Q: What does r²SCAN+rVV10 give for MnFeCoSi (F-43m)?
A: The density is 7.69 g/cm³, the energy relative to competing phases is 61 meV atom⁻¹, the cohesive energy is 4.88 eV/atom and the density of states at the Fermi energy is 0.30 per eV per atom.

Q: What does PBE give for Nb2NTe2 (R-3m)?
A: The density is 7.34 g/cm³, the energy relative to competing phases is 161 meV atom⁻¹, the cohesive energy is 5.39 eV/atom and the density of states at the Fermi energy is 0.53 per eV per atom.

Q: What does r2SCAN give for BaCo2Al9 (P6/mmm)?
A: The density is 3.89 g/cm³, the energy relative to competing phases is -61 meV atom⁻¹, the cohesive energy is 4.07 eV/atom and the density of states at the Fermi energy is 0.13 per eV per atom.

Task: estimate the r²SCAN+rVV10 result for La3Li3Sb4 (#220).
Answer: density 6.12 g/cm³ and cohesive energy 3.92 eV/atom

Task: estimate the optB86b-vdW result for H3I3NP (#8).
Answer: density 4.01 g/cm³

Q: What does r2SCAN give for europium hydride chloride (EuHCl) (#129)?
A: The density is 5.61 g/cm³, the energy relative to competing phases is -43 meV atom⁻¹ and the cohesive energy is 3.71 eV/atom.

Q: What does r²SCAN+U give for Fe3LiO5 (#4)?
A: The density is 3.46 g/cm³ and the energy relative to competing phases is 131 meV atom⁻¹.

Task: estimate the r²SCAN+U result for Cr4CsO8 (#87).
Answer: density 5.30 g/cm³, energy relative to competing phases 70 meV atom⁻¹ and density of states at the Fermi energy 0.17 per eV per atom

Q: What does r2SCAN give for NiMn2Cr2O8 (P1)?
A: The density is 5.39 g/cm³, the energy relative to competing phases is 58 meV atom⁻¹ and the cohesive energy is 5.15 eV/atom.

Q: What does r²SCAN+rVV10 give for KMnP (#129)?
A: The density is 3.11 g/cm³, the energy relative to competing phases is -137 meV atom⁻¹ and the cohesive energy is 3.34 eV/atom.

Q: What does r2SCAN give for ZrMnFe (P-3m1)?
A: The density is 7.21 g/cm³, the energy relative to competing phases is 23 meV atom⁻¹, the cohesive energy is 4.69 eV/atom and the density of states at the Fermi energy is 0.48 per eV per atom.

Q: What does r²SCAN+rVV10 give for N2O2ThW (#80)?
A: The density is 9.69 g/cm³ and the cohesive energy is 7.20 eV/atom.